First-principles data

Q: What does r2SCAN meta-GGA give for an O atom (neighbours Ga at 1.84 Å (which has 5 O), Ga at 1.94 Å (5 O), Ga at 2.16 Å (4 O); 2.45 Å from the defect) at an O vacancy holding two H (charge 0; as two H on metals; the missing O was bonded to 3 Ga; nearest metals Ga at 1.9 Å, Ga at 2.3 Å, Ga at 2.7 Å, Ga at 3.0 Å and Ga at 3.3 Å) in indium gallium oxide (amorphous, 1 In per 2 Ga) (remark: not checked against measurements; a learned potential made the glass; includes a lasting rearrangement of the glass; with the core hole its sign may differ)?
A: The O 1s binding energy shift in the initial-state approximation, relative to the O mean in the pristine film is -0.36 eV and the O 1s binding energy shift without final-state effects, relative to the same atom in the absence of the defect is -0.68 eV.

Task: estimate the r2SCAN meta-GGA result for an O atom (bonded to 4 Zn; 3.06 Å from the defect) at an O vacancy holding one H (charge +1; as H on metal; the missing O was bonded to 1 Ga and 3 Zn; nearest metals Zn at 1.8 Å, Zn at 2.0 Å, Zn at 2.3 Å, Ga at 2.9 Å and Zn at 3.4 Å) in non-crystalline In–Ga–Zn oxide with [In]:[Ga]:[Zn] = 2:1:3 (remark: not checked against measurements; a learned potential made the glass; without the cell's charged background, about 0.2 eV higher per unit of positive charge; with the core hole its sign may differ).
Answer: O 1s binding energy shift in the initial-state approximation, relative to the O mean in the pristine film -0.18 eV and O 1s binding energy shift without final-state effects, relative to the same atom in the absence of the defect 0.03 eV